Computed values

Task: estimate the PET-OMAD-S (machine-learned potential) result for La2SSe2 [Immm].
Answer: VRH shear modulus G 13.23 GPa, Young's modulus (Voigt–Reuss–Hill average) 36.31 GPa, Poisson's ratio (Voigt–Reuss–Hill average) 0.372, longitudinal sound velocity vl (polycrystalline) 3.720 km s⁻¹, transverse sound velocity vt of the polycrystalline aggregate 1.679 km s⁻¹ and Debye temperature from elastic wave velocities 175.6 K

Q: What does SevenNet-0 (machine-learned potential) give for ThCa2TeS3 [Amm2]?
A: The VRH shear modulus G is 17.64 GPa, the Young's modulus (Voigt–Reuss–Hill average) is 44.91 GPa, the Γ-point frequency of the computational cell's topmost phonon branch is 255.6 cm-1, the mixing energy relative to Ca2ThTe4 and Ca2ThS4 in the Cmmm structure is 17.18 meV per atom, the Poisson's ratio (Voigt–Reuss–Hill average) is 0.273 and the longitudinal sound velocity vl (polycrystalline) is 3.599 km s⁻¹.

Task: estimate the MACE-MPA-0 (machine-learned potential) result for TiAlMoNi [Cmm2] (remark: doubtful: the cell is unstable against strain in DFT).
Answer: VRH shear modulus G 38.84 GPa, Young's modulus (Voigt–Reuss–Hill average) 107.7 GPa, Poisson's ratio (Voigt–Reuss–Hill average) 0.387, longitudinal sound velocity vl (polycrystalline) 5.564 km s⁻¹, transverse sound velocity vt of the polycrystalline aggregate 2.391 km s⁻¹ and Debye temperature from elastic wave velocities 333.6 K

Task: estimate the SevenNet-0 (machine-learned potential) result for Zn2Ni2WTi [P-3m1].
Answer: VRH shear modulus G 33.09 GPa, Young's modulus (Voigt–Reuss–Hill average) 92.98 GPa, C11 217.4 GPa, C12 120.5 GPa, C13 131.6 GPa and C33 279.5 GPa

Q: What does DFT (PBEsol) give for AgBaP [P63/mmc]?
A: The VRH shear modulus G is 36.10 GPa, the Young's modulus (Voigt–Reuss–Hill average) is 90.01 GPa, the C11 is 125.6 GPa, the C12 is 38.41 GPa, the C13 is 35.01 GPa and the C33 is 78.66 GPa.

Q: What does DFT (PBEsol) give for xenotime-type LuAsO4?
A: The VRH shear modulus G is 64.14 GPa, the Young's modulus (Voigt–Reuss–Hill average) is 168.0 GPa, the C11 is 258.2 GPa, the C12 is 46.75 GPa, the C13 is 100.8 GPa and the C33 is 340.8 GPa.

Q: What does PET-OMat-S (machine-learned potential) give for GaIn2P2Sb [I-4m2]?
A: The VRH shear modulus G is 24.45 GPa, the Young's modulus (Voigt–Reuss–Hill average) is 63.39 GPa, the C11 is 85.47 GPa, the C12 is 29.06 GPa, the C13 is 40.43 GPa and the C33 is 76.40 GPa.

Task: estimate the DFT (r2SCAN) result for HfAuAl [F-43m].
Answer: VRH shear modulus G 67.44 GPa, Young's modulus (Voigt–Reuss–Hill average) 173.8 GPa, C11 207.2 GPa, C12 101.9 GPa and C44 79.55 GPa

Q: What does DFT (PBEsol) give for TeSe3O [P1]?
A: The VRH shear modulus G is 12.73 GPa, the Young's modulus (Voigt–Reuss–Hill average) is 30.29 GPa, the Poisson's ratio (Voigt–Reuss–Hill average) is 0.189, the longitudinal sound velocity vl (polycrystalline) is 2.514 km s⁻¹ and the transverse sound velocity vt of the polycrystalline aggregate is 1.557 km s⁻¹.

Q: What does PET-MAD-S 1.6 (machine-learned potential) give for RuTa2Ti [Immm]?
A: The VRH shear modulus G is 95.43 GPa, the Young's modulus (Voigt–Reuss–Hill average) is 244.7 GPa, the Poisson's ratio (Voigt–Reuss–Hill average) is 0.282, the longitudinal sound velocity vl (polycrystalline) is 4.937 km s⁻¹, the transverse sound velocity vt of the polycrystalline aggregate is 2.720 km s⁻¹ and the Debye temperature from elastic wave velocities is 354.9 K.

Task: estimate the PET-OMat-S (machine-learned potential) result for Li9NSe3 [Pm-3m].
Answer: VRH shear modulus G 29.63 GPa, Young's modulus (Voigt–Reuss–Hill average) 71.27 GPa, C11 72.13 GPa, C12 23.82 GPa, C44 33.97 GPa and Poisson's ratio (Voigt–Reuss–Hill average) 0.203

Q: What does MACE-MPA-0 (machine-learned potential) give for TiYC [P4/nmm]?
A: The VRH shear modulus G is 49.03 GPa, the Young's modulus (Voigt–Reuss–Hill average) is 122.9 GPa, the C11 is 139.8 GPa, the C12 is 73.47 GPa, the C13 is 53.72 GPa and the C33 is 113.4 GPa.

Task: estimate the PET-MAD-S 1.6 (machine-learned potential) result for SnCuPTe [R3m].
Answer: VRH shear modulus G 21.97 GPa, Young's modulus (Voigt–Reuss–Hill average) 58.61 GPa, C11 90.81 GPa, C12 43.52 GPa, C13 38.33 GPa and C33 108.5 GPa

Q: What does PET-OMAD-S (machine-learned potential) give for Na2SrGeBr6 [R3]?
A: The VRH shear modulus G is 7.37 GPa, the Young's modulus (Voigt–Reuss–Hill average) is 19.84 GPa, the C11 is 30.25 GPa, the C12 is 16.92 GPa, the C13 is 17.87 GPa and the C33 is 28.58 GPa.

Task: estimate the PET-MAD-S 1.6 (machine-learned potential) result for MoZnS4 [P2/c].
Answer: VRH shear modulus G 14.85 GPa, Young's modulus (Voigt–Reuss–Hill average) 37.91 GPa, Poisson's ratio (Voigt–Reuss–Hill average) 0.277, longitudinal sound velocity vl (polycrystalline) 3.567 km s⁻¹, transverse sound velocity vt of the polycrystalline aggregate 1.982 km s⁻¹ and Debye temperature from elastic wave velocities 237.4 K

Q: What does PET-OMat-S (machine-learned potential) give for AlNiWTi [F-43m]?
A: The VRH shear modulus G is 42.33 GPa, the Young's modulus (Voigt–Reuss–Hill average) is 116.7 GPa, the C11 is 192.9 GPa, the C12 is 143.7 GPa, the C44 is 60.87 GPa and the Poisson's ratio (Voigt–Reuss–Hill average) is 0.379.